Simulation summary

Within rev-vdW-DF2, AlMe3 adsorbed on bare tetragonal W2N(001), of the β-Mo2N type (coverage 0.68 per nm², intact) (remark: the surface is metastable, as it has a lower form) is found to have a shortest bond from adsorbate Al to surface W of 2.58 Å. the aqueous cleavage of the B-O bond of [BF3-OH]⁻ by HF (3 further explicit waters, etchant at 1 mol/L, direct path with no adduct) was studied in DLPNO-CCSD(T)/CBS//B3LYP-D4 plus ωB97M-V/SMD solvation (remark: this method missed its lab check), where its Gibbs energy barrier at 25 °C (largest rise from the reactants or any minimum reached first) equals 107.0 kJ/mol and its log10 of the Eyring rate per bond in s⁻¹ (25 °C, 1 mol/L of etchant) equals -5.9. W65O35 in the amorphous state (melt-quenched) was studied in PBEsol (remark: its elements have begun to separate, so it may depend on the cell's size; not fully relaxed; a learned potential made the glass), where its density equals 15.5 g/cm³. Within r2SCAN+rVV10, Pca2₁ ZrO2 with 6.25% Y on cation sites, compensated by vacancies on 1.56% of O sites ((111) film at -2% biaxial strain, one quasi-random Zr30Y2O63 cell) (remark: not checked against measurements) is found to have a lattice constant a of 5.230 Å, a lattice constant b of 5.044 Å and a lattice constant c of 5.091 Å. Within harmonic transition-state theory on r2SCAN+rVV10//rev-vdW-DF2, the dissociation step *Ir(CH2CHCH2)2 → *Ir(CH2CHCH2) + *CH2CHCH2 on the (111) facet of Ir (remark: the same calculation in rev-vdW-DF2 missed its lab check on barriers; the saddle is mainly another motion than the bond's breaking) is found to have a log10 of the forward rate constant in s⁻¹ (200 °C) of 6.4, a log10 of the forward rate constant in s⁻¹ (300 °C) of 7.5, a log10 of the forward rate constant in s⁻¹ (400 °C) of 8.3 and a log10 of the backward rate constant in s⁻¹ (300 °C, per site at unit coverages) of 4.5. Within B3LYP-D4/C-PCM with no outer waters, [B(H3SiO4)(OH)3]⁻ dissolved in water (tetrahedral, singlet, ligand bound by 1 O, protonated at O ×3; ligand, in any protonation state: silicate) is found to have a highest harmonic wavenumber of 3828 cm-1. An O atom (of a hydroxyl; neighbours Ga at 1.92 Å (which has 4 O), Zn at 2.17 Å (4 O), In at 2.19 Å (6 O); H at 0.989 Å; 0.99 Å from the defect) at interstitial H (charge +1; as a hydroxyl; nearest metals Ga at 2.4 Å, Zn at 2.6 Å, Ga at 2.6 Å, In at 2.7 Å and In at 2.7 Å) in amorphous phase of InGaZnO4 (270 K/ps quench) was studied in LAK on r2SCAN geometries (remark: such values missed their lab check; a learned potential made the glass), where its quadrupole coupling C_Q of ¹⁷O equals -4.68 MHz and its field-gradient asymmetry η equals 0.54. The Ag(i) defect in cubic yttrium oxide was studied in DD-RSH-CAM (remark: a lower state may be missing; the guest may have taken a host atom's site; the carriers may be the host's own; less sure for a partly filled d or f shell; the host's gap may be too wide; this method missed its lab check), where its transition level above valence band (+1/-1) equals 5.44 eV and its transition level below conduction band (+1/-1) equals 1.65 eV. an O3≡Ge• dangling bond near the GeO2/Ge(001) interface (3.7 Å into the amorphous GeO2 from interface 2, total charge 0, reaction: Ge• + H2 → Ge-H + H) was studied in r2SCAN+rVV10 (remark: one path at one site in one model; not checked against measurements), where its forward barrier equals 1.19 eV, its reverse barrier equals 0.12 eV and its reaction energy (final less initial state) equals 1.07 eV. the gas-phase ion-pair formation e⁻ + W(SiMe3)F5 → WF5⁻ + SiMe3⁺ + e⁻ was studied in B2GP-PLYP-D3(BJ)//ωB97X-D3(BJ) (remark: not checked against measurements), where its thermochemical threshold energy at 0 K equals 5.95 eV. the aqueous cleavage of the Si-C bond of Si(OH)3-CH3 (a cluster model of a low-k organosilicate) by F⁻ (3 further explicit waters, etchant at 1 mol/L, associative path) was studied in LC-ωPBE-D3(BJ)/SMD//B3LYP-D4 (remark: this method missed its lab check), where its Gibbs energy barrier at 25 °C (largest rise from the reactants or any minimum reached first) equals 173.5 kJ/mol and its log10 of the Eyring rate per bond in s⁻¹ (25 °C, 1 mol/L of etchant) equals -17.6. Within r2SCAN+rVV10//rev-vdW-DF2, the reaction SiH3F(a) → SiH2F(a) + H(a) on PtSi(011), Si termination, b < a < c axis convention (remark: not checked against measurements) is found to have a reaction energy (each species adsorbed separately) of -1.56 eV. Within rev-vdW-DF2, aniline adsorbed on W(110), with half a layer of O in threefold hollows (2×1) (coverage 0.88 per nm², intact) (remark: not checked against measurements) is found to have an adsorption energy (negative if bound) of -1.19 eV. An ordered monolayer of the thiol C11H24OS (R-SH → RS* + ½ H2, R = 11-hydroxyundecyl) on bare Cu(100) (5.26 molecules per nm², 2 per cell) was studied in BEEF-vdW on rev-vdW-DF2 geometries (remark: not checked against measurements), where its work function of the uncoated surface equals 4.74 eV. Within r2SCAN+rVV10, a freestanding (-111)-oriented monoclinic HfO2 (P21/c) thin film with a thickness of 5 cation layers (at +1.5% biaxial strain, bare) (remark: not checked against measurements) is found to have a mean cation Bader charge in cation layer 1 (counted from the surface, mean of both faces) of 2.63 e, a mean cation Bader charge in cation layer 2 (counted from the surface, mean of both faces) of 2.66 e and a mean cation Bader charge in cation layer 3 (counted from the surface, mean of both faces) of 2.66 e. Within r2SCAN+rVV10, the reaction Si-O + HF → Si-F + H-O of one molecule with one Si-O bond in amorphous Si2N2O (at one 1.64 Å bond picked as typical, with the attacked Si bonded to 1 O and 3 N, and the leaving O to 2 Si at an angle of 114° to the bond) (remark: barely checked against measurements; a learned potential made the glass; probably about 0.2 eV too low, to judge by coupled cluster on molecules; the attacked bond doesn't fully break) is found to have a transition-state energy (relative to the free gas and the empty glass) of 1.73 eV and an activation barrier (from the molecule's lowest state beside the bond) of 1.84 eV. Within HSE06 on r2SCAN+rVV10 geometries, a free-standing (001) film of 4 cation layers cut from monoclinic (P21/c) ZrO2 (in-plane lattice relaxed, with areas as cut, bare) (remark: not checked against measurements; the film left that phase as it relaxed, and what it became depends on the search; the k-mesh can miss a band edge) is found to have an ionisation energy (mean of both faces) of 9.13 eV, an electron affinity (mean of both faces) of 3.28 eV and a theoretical band gap (counting any surface states) of 5.8 eV. Within rev-vdW-DF2 on r2SCAN+rVV10 geometries, Re single atom on freestanding graphene with a one-hexagon pore whose 6 edge atoms are singly passivated by H (remark: the same calculation in r2SCAN+rVV10 missed its lab check) is found to have an energy relative to an adatom on the pristine sheet (at the transition state for passing through) of -0.18 eV. Within ωB97M-V//ωB97X-D3(BJ), the gas-phase ion-pair formation e⁻ + Ta(NtBu)H2 → TaH2⁻ + NtBu⁺ (rearranged) + e⁻ (remark: not checked against measurements; a ground state's spin is unsure) is found to have a thermochemical threshold energy at 0 K of 11.39 eV. Within a collision-limit estimate on r2SCAN-D4//PBE0-D3(BJ), the gas-phase reaction YCl3(NH2Me) → YCl3 + MeNH2 (remark: not checked against measurements) is found to have a log10 of an upper bound on the high-pressure rate constant in s⁻¹ (200 °C) of 0.8, a log10 of an upper bound on the high-pressure rate constant in s⁻¹ (300 °C) of 3.8 and a log10 of an upper bound on the high-pressure rate constant in s⁻¹ (400 °C) of 5.8. Within rev-vdW-DF2, H2O adsorbed on Si-terminated CoSi2(111) precovered with 5.4 SiCl per nm² (1.12 nm² cell) is found to have a net Bader charge on the adsorbate of -0.06 e, a work function change on adsorption of -0.26 eV and a highest harmonic wavenumber of the adsorbate of 3433 cm-1. Within rev-vdW-DF2 on r2SCAN+rVV10 geometries, a lone K atom on free-standing graphene with a N–O alternately co-doped double vacancy (4 rim atoms substituted) (remark: not checked against measurements; the top is a crossing of two electronic states) is found to have a barrier to pass through the sheet from where it lands of 3.89 eV. the hcp/hcp Ti/Ru (0001) heterointerface (the lowest in energy of 3 small samples, listed from the bottom up, matched at 13:16 surface cells, strained by up to 1.1%, each crystal's close-packed rows turned from the last one's by 14°, with about 50% of the atoms exchanged at random between the two interfacial planes) was studied in r2SCAN + Landauer transport (remark: this method missed its lab check on sharp joins of pure metals; the mixing is imposed, and needn't be stable; may not be converged), where its specific resistance equals 2.27 fΩ m², its mean electron reflection probability (incident from the lower Ti) equals 54.6 %, its mean electron reflection probability (incident from the upper Ru) equals 82.2 % and its Landauer conductance per area equals 0.3018 ×10¹⁵ S/m². Within PBE0-D3(BJ)//ωB97X-D3(BJ), the gas-phase dissociative ionization e⁻ + WOF4(OMe2) → WOF3(OMe2)⁺ + F + 2 e⁻ (remark: not checked against measurements) is found to have a thermochemical threshold energy at 0 K of 12.36 eV.